Computed values

compound; space group; theory; result
Ti3Ta2NbC6; C2/m; r2SCAN; "Drude plasma frequency 5.81 eV; RMS Fermi velocity 6.98 ×10⁵ m/s; product of electrical resistivity ρ and carrier mean free path λ 10.6 ×10⁻¹⁶ Ω m²; smallest intraband plasma frequency 5.54 eV; max. plasma freq. 6.03 eV; figure of merit ρλ along the optimal transport axis 9.90 ×10⁻¹⁶ Ω m²"
PuLaH2Cl4; P-6m2, #187; r²SCAN+rVV10; "minimum lanthanum–hydrogen bond distance d_min 2.29 Å; minimum plutonium–hydrogen bond distance d_min 2.29 Å; minimum plutonium–chlorine bond distance d_min 2.87 Å; minimum lanthanum–chlorine bond distance d_min 2.91 Å"
FeCoSr4O8; Cmmm, #65; r²SCAN+U shifted to the HSE06 gap; "refractive index at 589 nm for light polarized along a 1.68; RI at 589 nm (along b) 2.79; RI at 589 nm (along c) 1.67"
Sn4Sb3; R-3m, #166; r²SCAN+rVV10; "R at λ = 450 nm 85 %; R at λ = 550 nm 84 %; R at λ = 633 nm 82 %; R at λ = 650 nm 82 %"